First-principles data

Within HISS+SOC, a sheet of Bi5SbS4Te5 in Cm (1 layer thick) is found to have an electron affinity of 5.43 eV.